First-principles data

With PET-OMat-S (machine-learned potential), we obtain for FeSrN2 in P2_1/c, No. 14 a bulk modulus K of 89 GPa.

Calculations on CuYMg11 in C2/m, No. 12 with DFT-LDA yield a mean density of states in a window of roughly ±0.4 eV centred on EF of 0.458 states/eV per atom.

With GGA-PBEsol, we obtain for the (110) facet of HgPb2F6 in Immm, No. 71 (10.0 Å thick film) a surface energy of 0.20 J m⁻².

Calculations on Ir6Fe3Ni5 in Amm2 with PET-OMat-S (machine-learned potential) yield a bulk modulus K of 213 GPa.

Calculations on TiTaMo3 in Fmm2 with vdW-DF yield a mean density of states in a window of roughly ±0.2 eV centred on EF of 0.936 states/eV per atom.

Calculations on the (010) surface of Ga4AlP3Sb2 in Cm (4.0 Å film) with GGA-PBEsol yield a valence band maximum below the vacuum level of 5.29 eV.

With r²SCAN, we obtain for a neutral vacant Sr site (Va(Sr)) (site 2 of 2) in TiTa2Sr3O9 in P-3m1, No. 164 (periodic cell with 30 atoms) a mean density of states in a window of roughly ±0.4 eV centred on EF of 0.215 states/eV per atom.

With rev-vdW-DF2, we obtain for a neutral vacant Sn site (Va(Sn)) in Sn2Au2Sr3 in C2/m, No. 12 (periodic cell with 28 atoms) a mean density of states in a window of roughly ±0.4 eV centred on EF of 0.534 states/eV per atom.

With r²SCAN, we obtain for a neutral Mn-on-Al antisite defect (Mn(Al)) (site 2 of 2) in Al4Ru5Mn in P4/mmm, No. 123 (periodic cell with 40 atoms) an average outward displacement of the defect's nearest neighbors of -0.004 Å and a largest displacement magnitude among host-lattice atoms of 0.030 Å.

Calculations on Cs4Ag2PAs in Amm2 with r²SCAN yield a volume of 36.1 Å³/atom.

Calculations on AlGaPdRu in F-43m, No. 216 with GGA-PBEsol yield a bulk modulus K of 199 GPa.

Calculations on the (100) facet of VRb2Cl3F in Immm, No. 71 (6.3 Å thick film) with HSE (remark: not the ground state) yield a valence band maximum below the vacuum level of 3.85 eV.